Calculated properties

1. Ti5Pt3Ni2Ge5 (space group C2), P at the Ge position (site 1 of 3), 1/10 substitution: r²SCAN+SOC computed largest eigenvalue gap in the neighborhood of the Fermi level 0.664 eV, computed E_LUMO − E_HOMO 0.000 eV
2. ordered ZnSe0.5Te0.5 (space group Cm): GW (G₀W₀@r²SCAN) computed largest eigenvalue gap in the neighborhood of the Fermi level 2.021 eV, computed E_LUMO − E_HOMO 2.021 eV [observed: ZnSe0.5Te0.5 (alloy, F-43m): band gap 2.12 eV]